## amorphous-phase Hf2Si2O5N2, reaction Si-O + NH3 → Si-NH2 + H-O of one molecule with one Si-O bond, at one 1.65 Å bond picked as typical, with the attacked Si bonded to 2 O and 2 N, and the leaving O to 1 Si and 2 Hf at angles of 85° and 133° to the bond
PBE0-D3(BJ) on r2SCAN+rVV10 geometries results
remark: not checked against measurements; a learned potential made the glass; other bonds change too; the search is unsure in glasses with a metal; includes a lasting rearrangement of the glass
pre-reactive complex energy relative to the separated reactants (free molecule and empty glass): 0.83 eV

## gas-phase oxidative addition of CH3CH2I to the rhodium complex Rh(hfac)(CO)2, yielding Rh(C2H5)(hfac)I(CO)2, hfac: hexafluoroacetylacetonate
ωB97X-D3(BJ) results
ΔS‡(298 K, 1 bar) relative to separated reactants on the singlet surface: -170.3 J/(mol K)
zero-point energy of the singlet transition state relative to the separated reactants: -4.3 kJ mol⁻¹

## V_O defect in the interface region of GeO2 on Ge(001), 0.4 Å into the amorphous GeO2 from interface 1, at a site bonded to 2 Ge
DFT-HSE06 results
remark: one site in one model; a metastable level; this method missed its lab check
thermodynamic transition level ε(-1/-2) relative to the Ge valence band maximum: 0.56 eV
CTL (-1/-2) depth below the Ge CBM: 0.10 eV
ε(-1/-2) − E_VBM, a-GeO2: 4.10 eV
E_c − E(-1/-2), amorphous GeO2: 1.08 eV

## reaction Pt(CH3)2(cod)(g) + 10 O2(g) → Pt(s) + 10 CO2(g) + 9 H2(g), cod: 1,5-cyclooctadiene
optB88-vdW//rev-vdW-DF2 results
remark: this method missed its lab check, putting depositions too far uphill
reaction energy (electronic): -38.85 eV
ΔG_rxn (200 °C, each gas at 1 bar): -44.67 eV
ΔG_rxn (300 °C, each gas at 1 bar): -45.60 eV
ΔG_rxn (400 °C, each gas at 1 bar): -46.56 eV

## α-quartz SiO2(10-10) with 7.6 vicinal silanols per nm², etch step (*O)3SiF + HF(g) + HF(g) → (*O)2SiF2 + *OH + HF(g) (HF breaking the Si-O back bond, with a second HF as the proton's relay), 1.31 nm² cell
r2SCAN+rVV10 results
remark: the reference surface relaxed to a lower form
new Si-F bond length in the product: 1.56 Å
new O-H bond length in the product: 0.97 Å

## a 6-atom Pd cluster on Rh(111), unreacted with the surface
RPBE results
remark: the same calculation in r2SCAN+rVV10 missed its lab check; a larger cell may hold a lower, longer shape
total energy difference, heaped or upright configuration minus flat-lying configuration: 0.97 eV

## wurtzite aluminum nitride, substitutional magnesium on the aluminum site (MgAl), net spin 1 μB at charge 0 and 0 μB at charge -1
DFT-HSE06 results
remark: from an extrapolated curve; such barriers missed their lab check, and real ones can be far lower
E_b,p (classical, CC diagram, q = -1 before capture): 0.00 eV
non-radiative hole-capture barrier by Marcus theory, starting from charge state -1: 0.00 eV

## amorphous HfF4 model, ligand transfer F* + Si(CH3)3(NMe2) → NMe2* + SiF(CH3)3, which hands NMe2 to a top Hf atom (originally bonded to 6 F), 1.39 nm² cell
HSE06-D3(BJ)//r2SCAN+rVV10 results
remark: r2SCAN+rVV10 missed its lab check on barriers; one site of one small amorphous model
ΔE‡ relative to the adsorbed state: 1.38 eV
E_TS − E_separated reactants: -0.18 eV
energy barrier of the back reaction from the adsorbed products: 0.79 eV
E_a,overall (largest rise from any state to a later one, incl. desorption): 1.38 eV